Formula & Case & Method & Remark & Gallium-71 quadrupolar coupling C_Q [MHz] \\
\hline
amorphous In-Ga-Zn-O (In:Ga:Zn = 2:2:1) & Ga atom (bonded to 5 O; 3.21 Å from the defect) at interstitial H (charge +1; as a hydroxyl; nearest metals Ga at 2.5 Å, In at 2.7 Å, Ga at 2.8 Å, Zn at 2.8 Å and In at 2.9 Å) & HSE06 on r2SCAN geometries & such values missed their lab check; a learned potential made the glass; the sign means little, as η is near 1 & 8.3 \\